Simulation summary

Crystal; System; Functional; Remark; net areal density of Mo atoms added per cycle at 400 °C [atoms/nm²]; net areal density of Si atoms added per cycle at 400 °C [atoms/nm²]
thermal ALD of MoSi2 on Si-terminated hexagonal MoSi2(10-11) from Mo(N(CH3)2)4, then SiH3N(CH3)2; doses: 10 Pa for 2 s then 100 Pa for 10 s, with 5 s purges; a mean-field microkinetic model on optB88-vdW//rev-vdW-DF2 (worse than guessing on published processes); "this model missed its lab check; growth from the precursor alone may be false; the model has no sink for the precursor's carbon, so any that stays limits growth; saturation is unsure, as dense layers rebuild the surface; unlimited, CVD-like growth from an endless supply of gas, off the film's composition, with solid MoC favoured; the amount may depend on the film's assumed reach; the precursor alone deposits more if its residues can form a compound; the cycles swing, perhaps falsely, and their mean is taken"; 3600; 26